First-principles data

formula, case, theory, isotropic hyperfine interaction with the oxygen-17 nucleus [MHz], ¹⁷O axial hyperfine parameter b with A∥ = a + 2b [MHz], e²qQ/h for ¹⁷O [MHz], ∫(ρ↑ − ρ↓) dV over the atom's Voronoi cell [electrons]
α-quartz silicon dioxide, "Sn–vacancy defect pair (Sn_Si–V_O), charge -1, spin 1/2, about C1 symmetry, nucleus: O with 1 Si at 1.57 Å and 1 Sn at 2.04 Å, 2.04 Å from the atom with the most spin", PBEsol on HSE06 geometries, -115, -14.0, -3.96, 0.104